{"formula": "Ca3YV4O12", "sg": "Pm", "case": "(100) surface, ending in 2 O over O", "xc": "r2SCAN meta-GGA", "work function Φ [eV]": 3.75}
{"formula": "monoclinic Y5S7 (yttrium sulfide)", "sg": "C2/m, monoclinic", "xc": "r2SCAN meta-GGA", "theoretical E_gap [eV]": 0.00}
{"formula": "trigonal Li3PrSb2 (lithium praseodymium antimonide)", "sg": "P-3m1, trigonal", "case": "(01-11) slab, top layer Li, then Sb", "xc": "r2SCAN meta-GGA", "work function Φ [eV]": 3.66}
{"formula": "monoclinic C4H8CaO10P2", "sg": "P2/c, monoclinic", "xc": "r²SCAN+rVV10", "formation energy per atom [eV per atom]": -1.41}
{"formula": "tetragonal BeZnSi2N4 (110)", "sg": "I-4, tetragonal", "case": "top layer N, then BeSi, from the bulk band edges", "xc": "HSE06 hybrid DFT", "ionization energy [eV]": 7.73}
{"formula": "scheelite-type scandium orthovanadate (001)", "case": "top layer 2 O, then ScV", "xc": "r2SCAN meta-GGA", "E_surf [J m-2]": 0.70}
{"formula": "monoclinic Sn2TeSe6", "sg": "C2/m, monoclinic", "xc": "r²SCAN+rVV10", "first-neighbor distance r(Sn–Se) [Å]": 2.71, "first-neighbor distance r(Te–Se) [Å]": 2.80}
{"formula": "orthorhombic Sr2ScGaS5 (strontium scandium gallium sulfide)", "sg": "Cmc21, orthorhombic", "case": "Li incorporated on the Sr sublattice (Li_Sr), site 4a: 0 0.12 0", "xc": "r²SCAN with HSE06 band edges", "remark": "further charges may be stable", "(+/-) CTL above the VBM [eV]": 0.68, "(+/-) CTL below the CBM [eV]": 2.25}